Simulation summary

We ran r²SCAN+rVV10 on Cu(111) on a Nb$_2$O$_5$(100) (B-type pentoxide type) substrate (remark: this method failed a lab check: a work of adhesion's change between two substrates) and found that its reversible work per unit area to separate the interface into two free surfaces is 0.88 J/m², its metal–substrate work of adhesion W$_a$ (not exceeding 2σ_metal) is 0.88 J/m² and its Young contact angle θ$_Y$ is 122 degrees.
We ran r²SCAN+rVV10 with HSE06 band edges on GaP(110)/cubic GaN(110) and found that its valence band offset (GaP relative to GaN) is 1.29 eV and its conduction band offset (GaP relative to GaN) is 0.50 eV.
We ran HSE06 + SOC on InP$_{0.25}$As$_{0.75}$/In$_{0.5}$Al$_{0.5}$As$_{0.875}$P$_{0.125}$ (substrate: InP(001)) and found that its conduction band offset (In0.5Al0.5As0.875P0.125 relative to InP0.25As0.75) is 0.624 eV, its valence band offset (InP0.25As0.75 relative to In0.5Al0.5As0.875P0.125) is 0.312 eV, its theoretical bandgap of InP0.25As0.75 is 0.570 eV and its theoretical bandgap of In$_{0.5}$Al$_{0.5}$As$_{0.875}$P$_{0.125}$ is 1.506 eV.
We ran r²SCAN on PtSi deposited on Si(110), with segregated S and found that its interface energy E$_{int}$ is 0.54 J/m².
When monolayer WSSe (Se side down) in contact with VTe$_2$ is calculated with r²SCAN+rVV10 with HSE06 band edges (remark: this method failed a lab check: a barrier's change between two contacts, against spectra), the electron Schottky barrier is 1.486 eV and the hole Schottky barrier is 0.444 eV.
When Cu(111) on a Ca-terminated CaTiO$_3$(010) (orthorhombic perovskite type) substrate is calculated with r²SCAN+rVV10, the equilibrium interface separation d$_{eq}$ is 2.34 Å.
When Ba deposited on BeTe(110) is calculated with r²SCAN, the interface energy E$_{int}$ is -2.77 J/m².
When a LaNi$_2$(100)/Y$_2$Si$_2$O$_7$(110) stack is calculated with r²SCAN+rVV10, the shortest distance across the interface is 2.43 Å and the interface dipole is -0.45 eV.
When Pm-3m LaCd(100) on I4/mmm HfH2(101) is calculated with r²SCAN+rVV10, the work per unit area to separate the interface into two free surfaces is 1.76 J/m², the shortest distance across the interface is 2.44 Å and the Φ(LaCd) − Φ(HfH$_2$) is -1.04 eV.
When a triclinic HfZrO$_4$(001)/bcc W(100) stack is calculated with r²SCAN+rVV10 (remark: an idealized interface; this method failed its lab check), the inverse interface capacitance 1/C$_i$ (ions frozen) is -2.2 m²/F and the interface contribution to EOT (frozen ions) is -0.8 Å.
When Pt impurity at the Co site of the CoSi$_2$(110)/Si(110) heterointerface (sheet concentration of 1.59×10¹⁴ atoms/cm²) is calculated with HSE06 (remark: an idealized interface; the same calculation in r2SCAN failed its lab check), the Δφ$_{Bn}$, doped minus clean interface is -0.01 eV.
We ran r²SCAN on PtGa$_2$ deposited on 3C-SiC(110) and found that its interface energy E$_{int}$ is 1.98 J/m².
We ran r²SCAN+rVV10 on Al(111) on a MoSi$_2$(001) (molybdenum disilicide type) substrate and found that its reversible work per unit area to separate the interface into two free surfaces is 2.37 J/m², its metal–substrate work of adhesion W$_a$ (not exceeding 2σ_metal) is 2.06 J/m², its Young contact angle θ$_Y$ is 0 degrees and its equilibrium interface separation d$_{eq}$ is 2.12 Å.
When Fd-3m HfW2(110) on Pnnm FeP2(010) is calculated with r²SCAN+rVV10 with HSE06 band edges (remark: this method failed a lab check: a barrier's change between two metals on one substrate), the electron Schottky barrier is 0.34 eV and the hole Schottky barrier is 1.27 eV.
We ran r²SCAN+rVV10 on a WB$_2$(0001)/BaAl$_2$Te$_4$(100) stack and found that its shortest distance across the interface is 2.54 Å and its interface dipole is 0.18 eV.
We ran HSE06 + SOC on AlSb/In$_{0.75}$Ga$_{0.25}$As$_{0.5625}$Sb$_{0.4375}$ (substrate: GaSb(110)) and found that its conduction band offset (In$_{0.75}$Ga$_{0.25}$As$_{0.5625}$Sb$_{0.4375}$ relative to AlSb) is -1.085 eV, its valence band offset (AlSb relative to In$_{0.75}$Ga$_{0.25}$As$_{0.5625}$Sb$_{0.4375}$) is -0.152 eV, its theoretical bandgap of AlSb is 1.433 eV and its theoretical bandgap of In$_{0.75}$Ga$_{0.25}$As$_{0.5625}$Sb$_{0.4375}$ is 0.197 eV.
We ran r²SCAN on Mg$_2$Er deposited on 3C-SiC(001) and found that its interface energy E$_{int}$ is 1.16 J/m².
We ran r²SCAN with HSE06 band edges on Ca$_5$Ag$_3$ deposited on Ge(001) (remark: this method failed its lab check) and found that its electron Schottky barrier is 0.20 eV and its hole Schottky barrier is 0.45 eV.
When CdTe(100)/RbCl(100) is calculated with r²SCAN+rVV10 with HSE06 band edges, the valence band offset (CdTe relative to RbCl) is 2.67 eV and the conduction band offset (CdTe relative to RbCl) is -2.33 eV.
We ran r²SCAN on HfSn deposited on CdSe(0001) and found that its interface energy E$_{int}$ is -0.38 J/m².
We ran a dielectric-dependent hybrid + SOC on PbSn0.5Ti0.5O3/KTaO3 on KTaO3(001) (remark: this method failed a lab check: barrier for electrons) and found that its conduction band offset (KTaO$_3$ relative to PbSn$_{0.5}$Ti$_{0.5}$O$_3$) is -0.304 eV.
When BeS(110)/hexagonal Si$_3$N$_4$(10$\bar{1}$0) is calculated with r²SCAN+rVV10 with HSE06 band edges, the valence band offset (BeS relative to Si$_3$N$_4$) is 0.27 eV and the conduction band offset (BeS relative to Si$_3$N$_4$) is -1.44 eV.
When a Mo$_3$Ga(100)/MoP(10$\bar{1}$0) stack is calculated with r²SCAN+rVV10, the work per unit area to separate the interface into two free surfaces is 3.63 J/m², the shortest distance across the interface is 2.35 Å and the Φ(Mo$_3$Ga) − Φ(MoP) is -0.71 eV.
When HfIr$_3$ deposited on 4H-SiC(000$\bar{1}$) is calculated with r²SCAN with HSE06 band edges (remark: this method failed its lab check), the electron Schottky barrier is 1.22 eV and the hole Schottky barrier is 1.91 eV.
We ran a dielectric-dependent hybrid + SOC on β-Al$_{1.25}$In$_{0.25}$Ga$_{0.5}$O$_3$/β-AlGaO$_3$ (substrate: β-Al$_{1.25}$In$_{0.25}$Ga$_{0.5}$O$_3$(001)) and found that its conduction band offset (β-AlGaO$_3$ relative to β-Al$_{1.25}$In$_{0.25}$Ga$_{0.5}$O$_3$) is 0.267 eV, its theoretical bandgap of β-Al$_{1.25}$In$_{0.25}$Ga$_{0.5}$O$_3$ is 5.997 eV and its theoretical bandgap of β-AlGaO$_3$ is 6.187 eV.
When monolayer GaTe in contact with W(110) is calculated with r²SCAN+rVV10, the work per unit area to rigidly separate the interface is 1.310 J/m², the interfacial separation d$_{int}$ is 2.58 Å, the work function Φ of the contact is 4.930 eV and the shift of the vacuum level caused by the 2D overlayer is -0.688 eV.
We ran r²SCAN+rVV10 on a CaTe(100)/tetragonal HfO$_2$(001) stack and found that its work per unit area to separate the interface into two free surfaces is 0.76 J/m², its shortest distance across the interface is 2.25 Å and its interface dipole is -0.42 eV.
When Pd(111) on a Ti$_5$Si$_3$(10$\bar{1}$0) (Mn5Si3 type) substrate is calculated with r²SCAN+rVV10, the equilibrium interface separation d$_{eq}$ is 1.73 Å.
When LaC$_2$ deposited on 3C-SiC(110) is calculated with r²SCAN with HSE06 band edges (remark: this method failed its lab check), the electron Schottky barrier is 0.69 eV and the hole Schottky barrier is 1.53 eV.
We ran r²SCAN+rVV10 with HSE06 band edges on PbZrO$_3$(001)/CuAlTe$_2$(001) and found that its valence band offset (PbZrO$_3$ relative to CuAlTe$_2$) is -0.12 eV and its conduction band offset (PbZrO$_3$ relative to CuAlTe$_2$) is 1.30 eV.
We ran r²SCAN+rVV10 on Os(0001) on a MgF$_2$(101) (rutile type) substrate (remark: this method failed a lab check: a work of adhesion's change between two substrates) and found that its reversible work per unit area to separate the interface into two free surfaces is 0.66 J/m², its metal–substrate work of adhesion W$_a$ (not exceeding 2σ_metal) is 0.66 J/m² and its Young contact angle θ$_Y$ is 145 degrees.
We ran r²SCAN+rVV10 on an Yb(110)/Pt$_3$Si(10$\bar{1}$) stack and found that its work per unit area to separate the interface into two free surfaces is 3.96 J/m², its shortest distance across the interface is 2.70 Å and its Φ(Yb) − Φ(Pt$_3$Si) is -2.44 eV.